Computed values

DFT (r2SCAN) predicts that SrN$_{6}$ (space group P2$_{1}$/m, #11) has a minimum distance from Sr to its nearest neighbors of 2.695 Å and a longest center-to-vertex distance in the Sr coordination polyhedron of 2.961 Å.
MS0 gives PdRbCsC$_{2}$ (space group P3m1, #156) an enthalpy of formation of 0.01 eV per atom.